First-principles data

According to DFT-r2SCAN, an extra Ni atom in amorphous Zn2SiO4 (charge +2, mean over cells) (remark: a learned potential made the glass) has a Ni Bader charge, initial configuration of migration of 1.33 e, a total magnetic moment in the initial state of migration of 2 μB, a Ni nearest-neighbor distance before migration of 1.96 Å and a glass strain energy at the initial minimum of the migration path of 3.63 eV.